First-principles data

1. AgSbS (Pnma, #62): GW (G₀W₀@HSE06) computed bandgap 1.1 eV
2. Fr2NaCdF6 (Fm-3m, #225): HSE06 computed bandgap 0.5 eV
3. K2PtAs2 (Cmcm, #63): GW (G₀W₀@HSE06) computed bandgap 1.2 eV
4. YAg2InO4 (P-3m1, #164): GW (G₀W₀@r²SCAN) computed bandgap 2.5 eV
5. USI3 (Imma, #74): r²SCAN+rVV10 computed bandgap 0.9 eV
6. Ag3SbO4 (P4122, #91): GW (G₀W₀@HSE06) computed bandgap 1.8 eV
7. LiSrMnBr6 (P312, #149): HSE06 computed bandgap 0.3 eV
8. Mn0.5Mg0.5Se (P63mc, #186), random substitutional alloy: HSE06 computed bandgap 3.4 eV
9. Ag3Mg4F12 (Im-3, #204): HSE06 computed bandgap 0.1 eV
10. CdZnO2 (Pmn21, #31): GW (G₀W₀@r²SCAN) computed bandgap 1.6 eV
11. Cs2Sc7CCl18 (R-3, #148): HSE06 computed bandgap 0.5 eV
12. Ca6MgRh2 (Immm): r²SCAN computed bandgap 0.0 eV
13. PtSe2 (P-3m1, #164), r2SCAN-optimized structure: G₀W₀@HSE06 computed bandgap 0.9 eV; vs lab value: PtSe2 (1T, P-3m1): band gap = 0.62 eV (film, bilayer, scanning tunneling spectroscopy)
14. Rb8I4Br3 (C2/m, #12): HSE06 computed bandgap 0.6 eV
15. Ba4AsSe2 (Cmcm): r²SCAN+rVV10 computed bandgap 0.1 eV
16. ZnMn3O10 (P1, #1): HSE06 computed bandgap 3.4 eV